[MACE-MPA-0 (machine-learned potential)] WZ AlAs: energy difference ΔE with respect to the zincblende phase = 0.32 meV per atom
[DFT (LDA)] Ga1 Sb1 (space group #136): energy difference ΔE with respect to the zincblende phase = 87.15 meV per atom
[DFT-HSE06] ZnTe (space group P6422) (remark: doubtful: it includes the strain energy of another functional's geometry): energy difference ΔE with respect to the zincblende phase = 160.4 meV per atom
[RPA@r2SCAN] wurtzite GaP (space group P63mc): energy difference ΔE with respect to the zincblende phase = 8.12 meV per atom
[DFT-HSE06] wurtzite BP (space group P63mc) (remark: doubtful: it includes the strain energy of another functional's geometry): energy difference ΔE with respect to the zincblende phase = 12.47 meV per atom
[WC] NiAs-type MgTe (space group P63/mmc) (remark: doubtful: it includes the strain energy of another functional's geometry): energy difference ΔE with respect to the zincblende phase = -21.86 meV per atom
[vdW-DF-cx] Ge1 Si1 (space group #187): energy difference ΔE with respect to the zincblende phase = 9.43 meV per atom
[DFT-HSE06] Se1 Zn1 (space group #194) (remark: doubtful: it includes the strain energy of another functional's geometry): energy difference ΔE with respect to the zincblende phase = 332.3 meV per atom
[DFT (LDA)] B2 CdO (remark: doubtful: it includes the strain energy of another functional's geometry): energy difference ΔE with respect to the zincblende phase = 290.4 meV per atom
[DFT (LDA)] wurtzite InP (space group #186): energy difference ΔE with respect to the zincblende phase = 5.58 meV per atom